Simulation summary

Within hybrid DFT (HSE06), CsClF6 [R-3m] (-1% uniaxial strain along [11-20]) is found to have a theoretical direct gap E_g,dir of 4.722 eV.
Within HSE03, Sr2TaNO3 [Cmcm] is found to have a theoretical direct gap E_g,dir of 1.814 eV.
Within rev-vdW-DF2, Al2Ga2BAs5 [R3m] (+1.5% (10-10) biaxial strain) (remark: doubtful: the gap is so narrow that the bands may be crossed or inverted) is found to have a theoretical direct gap E_g,dir of 0.123 eV.
Hf2ZrTiO8 [Cmm2] was studied in hybrid DFT (HSE06), where its theoretical direct gap E_g,dir equals 4.252 eV.